Ni3MnTe4 (P-3m1) by r2SCAN => formation energy -0.2 eV per atom
Zr2Mn3Ni (R-3m, #166) by r2SCAN => formation energy -0.2 eV per atom
MgGaAlTe4 (I-4) by r2SCAN => formation energy -0.7 eV per atom
NaSnSe2 (P-1, #2), spin-unpolarized by r2SCAN => formation energy -0.8 eV per atom
HfTa2Se6 (C2/m, #12) by r²SCAN+rVV10 => formation energy -1.1 eV per atom
NiSi2 (Fm-3m) by r2SCAN => formation energy -0.4 eV per atom [experimental value: formation enthalpy = -94.5 kJ/mol, or -0.326 eV/atom (298 K)]
A15 Mo3Al (Pm-3n) by r2SCAN => formation energy -0.3 eV per atom
MnCo8 (I4/mmm, #139) by r2SCAN => formation energy 0.0 eV per atom
CuAl3P2Se2 (P-4m2) by r2SCAN => formation energy -0.7 eV per atom
Zn2Sn2Sb3N (C2, #5) by r2SCAN => formation energy 0.0 eV per atom
Mg2ScO3 (Immm, #71) by r2SCAN => formation energy -2.9 eV per atom
Mn2FeAl3 (P4/mmm, #123), spin-unpolarized by r2SCAN => formation energy 0.1 eV per atom